First-principles data

compound  symmetry  case  theory  remark  result
Mo2C  Pbcn  B migration by the interstitial mechanism, in the fastest direction, along [001]  r2SCAN+rVV10 + harmonic transition-state theory on rescaled r2SCAN geometries and vibrations  not checked against measurements; one saddle of the network is mostly a move of host atoms, with an assumed prefactor; most of the impurity would be trapped at vacancies, so a measured diffusivity would be lower  log10 of the diffusion coefficient in m²/s at 100 °C -35.8; log10 of the diffusion coefficient in m²/s at 400 °C -22.5; log10 of the diffusion coefficient in m²/s at 800 °C -16.3; diffusion Ea (local Arrhenius slope, 400 °C) 2.22 eV; log₁₀[D₀/(m² s⁻¹)] at 400 °C -5.9
Mo3Al  Pm-3n  He migration by the interstitial mechanism  PBEsol + harmonic transition-state theory on rescaled r2SCAN geometries and vibrations  not checked against measurements; most of the impurity would be trapped at vacancies, so a measured diffusivity would be lower  log10 of the diffusion coefficient in m²/s at 100 °C -9.8; log10 of the diffusion coefficient in m²/s at 400 °C -8.4; log10 of the diffusion coefficient in m²/s at 800 °C -7.8; diffusion Ea (local Arrhenius slope, 400 °C) 0.23 eV; log₁₀[D₀/(m² s⁻¹)] at 400 °C -6.6
Nb2N  P-31m  diffusion of interstitial O, along [001], the slowest diffusion direction  r2SCAN+rVV10 + harmonic transition-state theory on rescaled r2SCAN geometries and vibrations  not checked against measurements  log10 of the diffusion coefficient in m²/s at 100 °C -43.2; log10 of the diffusion coefficient in m²/s at 400 °C -26.6; log10 of the diffusion coefficient in m²/s at 800 °C -18.9; diffusion Ea (local Arrhenius slope, 400 °C) 2.76 eV; log₁₀[D₀/(m² s⁻¹)] at 400 °C -5.9
WC  P-6m2  diffusion of interstitial He, along [001], the fastest diffusion direction  PBEsol + harmonic transition-state theory on rescaled r2SCAN geometries and vibrations  not checked against measurements  log10 of the diffusion coefficient in m²/s at 100 °C -19.8; log10 of the diffusion coefficient in m²/s at 400 °C -13.8; log10 of the diffusion coefficient in m²/s at 800 °C -11.0; diffusion Ea (local Arrhenius slope, 400 °C) 1.00 eV; log₁₀[D₀/(m² s⁻¹)] at 400 °C -6.3
Ta4N5  I4/m  diffusion of interstitial O, along [001], the fastest diffusion direction  RPBE + harmonic transition-state theory on rescaled r2SCAN geometries and vibrations  not checked against measurements; most of the impurity would be trapped at vacancies, so a measured diffusivity would be lower  log10 of the diffusion coefficient in m²/s at 100 °C -28.4; log10 of the diffusion coefficient in m²/s at 400 °C -18.5; log10 of the diffusion coefficient in m²/s at 800 °C -13.9; diffusion Ea (local Arrhenius slope, 400 °C) 1.64 eV; log₁₀[D₀/(m² s⁻¹)] at 400 °C -6.2
TiSi2  Cmcm  Br migration by the interstitial mechanism, at rest Br takes a site of Si and pushes that atom out, in the fastest direction, along [001]  r2SCAN+rVV10 + harmonic transition-state theory on rescaled r2SCAN geometries and vibrations  not checked against measurements; the lowest interstitial has a host atom off its site, which may take a high barrier to reach; the small cell strains the saddle, raising its energy; the barrier for three-dimensional diffusion is at rougher settings; one hop wasn't confirmed by a DFT saddle, so a barrier may be higher; a lower path may have been missed; most of the impurity would be trapped at vacancies, so a measured diffusivity would be lower; reaching this path from the most stable site may cost more  log10 of the diffusion coefficient in m²/s at 100 °C -28.4; log10 of the diffusion coefficient in m²/s at 400 °C -18.8; log10 of the diffusion coefficient in m²/s at 800 °C -14.2; diffusion Ea (local Arrhenius slope, 400 °C) 1.62 eV; log₁₀[D₀/(m² s⁻¹)] at 400 °C -6.7
TaSi2  P6222  diffusion of interstitial Cl, along [001], the slowest diffusion direction  PBEsol + harmonic transition-state theory on rescaled r2SCAN geometries and vibrations  not checked against measurements; one saddle of the network is mostly a move of host atoms, with an assumed prefactor; most of the impurity would be trapped at vacancies, so a measured diffusivity would be lower  log10 of the diffusion coefficient in m²/s at 100 °C -19.2; log10 of the diffusion coefficient in m²/s at 400 °C -13.9; log10 of the diffusion coefficient in m²/s at 800 °C -11.4; diffusion Ea (local Arrhenius slope, 400 °C) 0.88 eV; log₁₀[D₀/(m² s⁻¹)] at 400 °C -7.3
V2N  P-31m  B migration by the interstitial mechanism, in the fastest direction, within the (001) plane  PBEsol + harmonic transition-state theory on rescaled r2SCAN geometries and vibrations  not checked against measurements; the lowest interstitial has a host atom off its site, which may take a high barrier to reach; in the undisturbed crystal it would dissolve less, bind to vacancies more strongly and perhaps move faster; one saddle of the network is mostly a move of host atoms, with an assumed prefactor  log10 of the diffusion coefficient in m²/s at 100 °C -38.3; log10 of the diffusion coefficient in m²/s at 400 °C -24.0; log10 of the diffusion coefficient in m²/s at 800 °C -17.5; diffusion Ea (local Arrhenius slope, 400 °C) 2.36 eV; log₁₀[D₀/(m² s⁻¹)] at 400 °C -6.4
VSi2  P6222  P migration by the interstitial mechanism, on the way P takes a site of Si and pushes that atom out, in the slowest direction, within the (001) plane  RPBE + harmonic transition-state theory on rescaled r2SCAN geometries and vibrations  not checked against measurements; one saddle of the network is mostly a move of host atoms, with an assumed prefactor; a lower path may have been missed; most of the impurity would be trapped at vacancies, so a measured diffusivity would be lower  log10 of the diffusion coefficient in m²/s at 100 °C -22.8; log10 of the diffusion coefficient in m²/s at 400 °C -15.4; log10 of the diffusion coefficient in m²/s at 800 °C -12.0; diffusion Ea (local Arrhenius slope, 400 °C) 1.23 eV; log₁₀[D₀/(m² s⁻¹)] at 400 °C -6.2
NiSi  Pnma  diffusion of interstitial P, kick-out configuration with P in place of Si at the energy minimum, transport along the fastest axis [010]  RPBE + harmonic transition-state theory on rescaled r2SCAN geometries and vibrations  not checked against measurements; the lowest interstitial has a host atom off its site, which may take a high barrier to reach; in the undisturbed crystal it would dissolve less, bind to vacancies much more strongly and perhaps move faster; one saddle of the network is mostly a move of host atoms, with an assumed prefactor; most of the impurity would be trapped at vacancies, so a measured diffusivity would be lower; reaching this path from the most stable site may cost more  log10 of the diffusion coefficient in m²/s at 100 °C -26.9; log10 of the diffusion coefficient in m²/s at 400 °C -18.1; log10 of the diffusion coefficient in m²/s at 800 °C -14.0; diffusion Ea (local Arrhenius slope, 400 °C) 1.47 eV; log₁₀[D₀/(m² s⁻¹)] at 400 °C -7.1
TiAlN2  I41/amd  diffusion of interstitial Cl, ground state Cl_N with the N atom pushed out, slow axis [001]  RPBE + harmonic transition-state theory on rescaled r2SCAN geometries and vibrations  not checked against measurements; the small cell strains the interstitial, raising its energy; the small cell strains the saddle, raising its energy; a lower path may have been missed; most of the impurity would be trapped at vacancies, so a measured diffusivity would be lower  log10 of the diffusion coefficient in m²/s at 100 °C -54.4; log10 of the diffusion coefficient in m²/s at 400 °C -33.1; log10 of the diffusion coefficient in m²/s at 800 °C -23.3; diffusion Ea (local Arrhenius slope, 400 °C) 3.52 eV; log₁₀[D₀/(m² s⁻¹)] at 400 °C -6.7
HfB2  P6/mmm  diffusion of interstitial N, along [001], the slowest diffusion direction  RPBE + harmonic transition-state theory on rescaled r2SCAN geometries and vibrations  not checked against measurements; a lower path may have been missed  log10 of the diffusion coefficient in m²/s at 100 °C -25.0; log10 of the diffusion coefficient in m²/s at 400 °C -16.8; log10 of the diffusion coefficient in m²/s at 800 °C -12.9; diffusion Ea (local Arrhenius slope, 400 °C) 1.38 eV; log₁₀[D₀/(m² s⁻¹)] at 400 °C -6.5
TiN  Fm-3m  diffusion of interstitial P, in its equilibrium configuration P kicks out a host N atom and occupies its site  r2SCAN+rVV10 + harmonic transition-state theory on rescaled r2SCAN geometries and vibrations  not checked against measurements; the small cell strains the interstitial, raising its energy; the small cell strains the saddle, raising its energy; a lower path may have been missed; most of the impurity would be trapped at vacancies, so a measured diffusivity would be lower  log10 of the diffusion coefficient in m²/s at 100 °C -31.4; log10 of the diffusion coefficient in m²/s at 400 °C -20.4; log10 of the diffusion coefficient in m²/s at 800 °C -15.3; diffusion Ea (local Arrhenius slope, 400 °C) 1.83 eV; log₁₀[D₀/(m² s⁻¹)] at 400 °C -6.7
Ti2N  P42/mnm  diffusion of interstitial B, along [001], the fastest diffusion direction  r2SCAN + harmonic transition-state theory  not checked against measurements; one saddle of the network is mostly a move of host atoms, with an assumed prefactor  log10 of the diffusion coefficient in m²/s at 100 °C -14.0; log10 of the diffusion coefficient in m²/s at 400 °C -11.0; log10 of the diffusion coefficient in m²/s at 800 °C -9.6; diffusion Ea (local Arrhenius slope, 400 °C) 0.49 eV; log₁₀[D₀/(m² s⁻¹)] at 400 °C -7.3
added fluorine atom in amorphous Ta50C25N25  -  mean of per-cell values, not corrected for tunneling  r2SCAN + harmonic transition-state theory  not checked against measurements; a site's energy may be too low, if the glass itself settled; a most stable site has a host atom moved to another place, and a lower one may have been missed; an unconverged hop may be higher; the glass itself settled at a site, which makes this unsure; for H in metallic glasses such barriers are mostly above the measured ones; a learned potential made the glass; may be off by several orders of magnitude  log10 of the diffusion coefficient in m²/s at 25 °C -53.6; log10 of the diffusion coefficient in m²/s at 100 °C -44.2; log10 of the diffusion coefficient in m²/s at 400 °C -27.6
Ta  Im-3m  diffusion of interstitial N  RPBE + harmonic transition-state theory on rescaled r2SCAN geometries and vibrations  the same calculation in r2SCAN missed its lab check on diffusivities  log10 of the diffusion coefficient in m²/s at 100 °C -24.9; log10 of the diffusion coefficient in m²/s at 400 °C -16.7; log10 of the diffusion coefficient in m²/s at 800 °C -13.0; diffusion Ea (local Arrhenius slope, 400 °C) 1.35 eV; log₁₀[D₀/(m² s⁻¹)] at 400 °C -6.6
added carbon atom in amorphous Ta36Si14N50  -  mean of per-cell values, not corrected for tunneling  PBEsol + harmonic transition-state theory on rescaled r2SCAN geometries and vibrations  not checked against measurements; a cell of the glass isn't fully settled; the settled glass's own saddles weren't calculated, which makes the barrier unsure; a most stable site has a host atom moved to another place, and a lower one may have been missed; mostly host atoms move at a saddle, so the prefactor is poor; for H in metallic glasses such barriers are mostly above the measured ones; a learned potential made the glass; may be off by several orders of magnitude  log10 of the diffusion coefficient in m²/s at 25 °C -56.3; log10 of the diffusion coefficient in m²/s at 100 °C -46.3; log10 of the diffusion coefficient in m²/s at 400 °C -28.7
Ni3Al  Pm-3m  diffusion of interstitial Br, via a kick-out step in which Br replaces a lattice Ni atom  r2SCAN + harmonic transition-state theory  not checked against measurements; run without spin, though r2SCAN would give the crystal moments; the small cell strains the interstitial, raising its energy; the small cell strains the saddle, raising its energy; most of the impurity would be trapped at vacancies, so a measured diffusivity would be lower  log10 of the diffusion coefficient in m²/s at 100 °C -16.8; log10 of the diffusion coefficient in m²/s at 400 °C -12.3; log10 of the diffusion coefficient in m²/s at 800 °C -10.2; diffusion Ea (local Arrhenius slope, 400 °C) 0.75 eV; log₁₀[D₀/(m² s⁻¹)] at 400 °C -6.7
Ta2N  P-31m  diffusion of interstitial He, along [001], the slowest diffusion direction  RPBE + harmonic transition-state theory on rescaled r2SCAN geometries and vibrations  not checked against measurements; most of the impurity would be trapped at vacancies, so a measured diffusivity would be lower; reaching this path from the most stable site may cost more  log10 of the diffusion coefficient in m²/s at 100 °C -14.1; log10 of the diffusion coefficient in m²/s at 400 °C -10.8; log10 of the diffusion coefficient in m²/s at 800 °C -9.2; diffusion Ea (local Arrhenius slope, 400 °C) 0.56 eV; log₁₀[D₀/(m² s⁻¹)] at 400 °C -6.6
TiAl3  I4/mmm  diffusion of interstitial P, migration through the Al site with P kicking out its occupant, in the [001] direction of maximum diffusivity  RPBE + harmonic transition-state theory on rescaled r2SCAN geometries and vibrations  not checked against measurements; most of the impurity would be trapped at vacancies, so a measured diffusivity would be lower  log10 of the diffusion coefficient in m²/s at 100 °C -21.6; log10 of the diffusion coefficient in m²/s at 400 °C -14.4; log10 of the diffusion coefficient in m²/s at 800 °C -11.1; diffusion Ea (local Arrhenius slope, 400 °C) 1.19 eV; log₁₀[D₀/(m² s⁻¹)] at 400 °C -5.5
Ru2Al3  I4/mmm  He migration by the interstitial mechanism, in the slowest direction, along [001]  r2SCAN+rVV10 + harmonic transition-state theory on rescaled r2SCAN geometries and vibrations  not checked against measurements; most of the impurity would be trapped at vacancies, so a measured diffusivity would be lower; reaching this path from the most stable site may cost more  log10 of the diffusion coefficient in m²/s at 100 °C -21.8; log10 of the diffusion coefficient in m²/s at 400 °C -14.6; log10 of the diffusion coefficient in m²/s at 800 °C -11.3; diffusion Ea (local Arrhenius slope, 400 °C) 1.19 eV; log₁₀[D₀/(m² s⁻¹)] at 400 °C -5.7
added argon atom in amorphous MoN  -  mean of per-cell values, not corrected for tunneling  RPBE + harmonic transition-state theory on rescaled r2SCAN geometries and vibrations  not checked against measurements; the glass itself settled at a site, which makes this unsure; a saddle's energy may be too low, if the glass itself settled; a most stable site has a host atom moved to another place, and a lower one may have been missed; leaves out a cell with no converged saddle; for H in metallic glasses such barriers are mostly above the measured ones; a learned potential made the glass; may be off by several orders of magnitude  log10 of the diffusion coefficient in m²/s at 25 °C -86.9; log10 of the diffusion coefficient in m²/s at 100 °C -71.0; log10 of the diffusion coefficient in m²/s at 400 °C -42.9
an extra He atom in amorphous Ta2N  -  mean over cells, no tunneling  RPBE + harmonic transition-state theory on rescaled r2SCAN geometries and vibrations  not checked against measurements; a cell of the glass isn't fully settled; the settled glass's own saddles weren't calculated, which makes the barrier unsure; mostly host atoms move at a saddle, so the prefactor is poor; a most stable site has a host atom moved to another place, and a lower one may have been missed; one hop may have a higher saddle; for H in metallic glasses such barriers are mostly above the measured ones; a learned potential made the glass; may be off by several orders of magnitude  log10 of the diffusion coefficient in m²/s at 25 °C -53.6; log10 of the diffusion coefficient in m²/s at 100 °C -44.1; log10 of the diffusion coefficient in m²/s at 400 °C -27.3
NbN  P-6m2  diffusion of interstitial C, kick-out configuration with C in place of N at the energy minimum, transport in the fastest direction, lying within the (001) plane  r2SCAN + harmonic transition-state theory  not checked against measurements; most of the impurity would be trapped at vacancies, so a measured diffusivity would be lower  log10 of the diffusion coefficient in m²/s at 100 °C -35.2; log10 of the diffusion coefficient in m²/s at 400 °C -22.3; log10 of the diffusion coefficient in m²/s at 800 °C -16.3; diffusion Ea (local Arrhenius slope, 400 °C) 2.14 eV; log₁₀[D₀/(m² s⁻¹)] at 400 °C -6.3
added bromine atom in amorphous Ti35Si22N43  -  mean of per-cell values, not corrected for tunneling  r2SCAN + harmonic transition-state theory  not checked against measurements; a site's energy may be too low, if the glass itself settled; a saddle's energy may be too low, if the glass itself settled; a most stable site has a host atom moved to another place, and a lower one may have been missed; leaves out a cell with no converged saddle; for H in metallic glasses such barriers are mostly above the measured ones; a learned potential made the glass; may be off by several orders of magnitude  log10 of the diffusion coefficient in m²/s at 25 °C -89.9; log10 of the diffusion coefficient in m²/s at 100 °C -73.3; log10 of the diffusion coefficient in m²/s at 400 °C -43.9
Ti2CN  I41/amd  diffusion of interstitial Cl, Cl sitting on an C site, C displaced, slowest direction, in-plane (001)  r2SCAN+rVV10 + harmonic transition-state theory on rescaled r2SCAN geometries and vibrations  not checked against measurements; the lowest interstitial has a host atom off its site, which may take a high barrier to reach; in the undisturbed crystal it would dissolve less, bind to vacancies much more strongly and perhaps move faster; the small cell strains the interstitial, raising its energy; the small cell strains the saddle, raising its energy; a lower path may have been missed; most of the impurity would be trapped at vacancies, so a measured diffusivity would be lower; reaching this path from the most stable site may cost more  log10 of the diffusion coefficient in m²/s at 100 °C -65.8; log10 of the diffusion coefficient in m²/s at 400 °C -39.8; log10 of the diffusion coefficient in m²/s at 800 °C -27.9; diffusion Ea (local Arrhenius slope, 400 °C) 4.30 eV; log₁₀[D₀/(m² s⁻¹)] at 400 °C -7.7
RhSi  Pnma  diffusion of interstitial Ar, kick-out configuration with Ar in place of Si at the energy minimum, transport along the fastest axis [010]  RPBE + harmonic transition-state theory on rescaled r2SCAN geometries and vibrations  not checked against measurements; the small cell strains the interstitial, raising its energy; the small cell strains the saddle, raising its energy; one saddle of the network is mostly a move of host atoms, with an assumed prefactor; a lower path may have been missed; most of the impurity would be trapped at vacancies, so a measured diffusivity would be lower  log10 of the diffusion coefficient in m²/s at 100 °C -24.5; log10 of the diffusion coefficient in m²/s at 400 °C -16.7; log10 of the diffusion coefficient in m²/s at 800 °C -13.1; diffusion Ea (local Arrhenius slope, 400 °C) 1.29 eV; log₁₀[D₀/(m² s⁻¹)] at 400 °C -7.0
added oxygen atom in amorphous W50Si20N30  -  mean of per-cell values, not corrected for tunneling  PBEsol + harmonic transition-state theory on rescaled r2SCAN geometries and vibrations  not checked against measurements; an unconverged hop may be higher; for H in metallic glasses such barriers are mostly above the measured ones; a learned potential made the glass; may be off by several orders of magnitude  log10 of the diffusion coefficient in m²/s at 25 °C -49.8; log10 of the diffusion coefficient in m²/s at 100 °C -41.1; log10 of the diffusion coefficient in m²/s at 400 °C -25.7
Re  P63/mmc  diffusion of interstitial C, along [001], the slowest diffusion direction  r2SCAN+rVV10 + harmonic transition-state theory on rescaled r2SCAN geometries and vibrations  the same calculation in r2SCAN missed its lab check on diffusivities  log10 of the diffusion coefficient in m²/s at 100 °C -45.2; log10 of the diffusion coefficient in m²/s at 400 °C -27.7; log10 of the diffusion coefficient in m²/s at 800 °C -19.5; diffusion Ea (local Arrhenius slope, 400 °C) 2.92 eV; log₁₀[D₀/(m² s⁻¹)] at 400 °C -5.8
added chlorine atom in amorphous Ta4N5  -  mean of per-cell values, not corrected for tunneling  PBEsol + harmonic transition-state theory on rescaled r2SCAN geometries and vibrations  not checked against measurements; a most stable site has a host atom moved to another place, and a lower one may have been missed; an unconverged hop may be higher; leaves out a cell with no converged saddle; for H in metallic glasses such barriers are mostly above the measured ones; a learned potential made the glass; may be off by several orders of magnitude  log10 of the diffusion coefficient in m²/s at 25 °C -73.6; log10 of the diffusion coefficient in m²/s at 100 °C -60.2; log10 of the diffusion coefficient in m²/s at 400 °C -36.4
RhAl  Pm-3m  diffusion of interstitial Br  RPBE + harmonic transition-state theory on rescaled r2SCAN geometries and vibrations  not checked against measurements; the small cell strains the interstitial, raising its energy; the small cell strains the saddle, raising its energy; most of the impurity would be trapped at vacancies, so a measured diffusivity would be lower  log10 of the diffusion coefficient in m²/s at 100 °C -15.6; log10 of the diffusion coefficient in m²/s at 400 °C -11.9; log10 of the diffusion coefficient in m²/s at 800 °C -10.1; diffusion Ea (local Arrhenius slope, 400 °C) 0.63 eV; log₁₀[D₀/(m² s⁻¹)] at 400 °C -7.2
added oxygen atom in amorphous Cu50Zr50  -  mean of per-cell values, not corrected for tunneling  r2SCAN + harmonic transition-state theory  not checked against measurements; a site's energy may be too low, if the glass itself settled; a most stable site has a host atom moved to another place, and a lower one may have been missed; for H in metallic glasses such barriers are mostly above the measured ones; a learned potential made the glass; may be off by several orders of magnitude  log10 of the diffusion coefficient in m²/s at 25 °C -38.5; log10 of the diffusion coefficient in m²/s at 100 °C -32.1; log10 of the diffusion coefficient in m²/s at 400 °C -20.8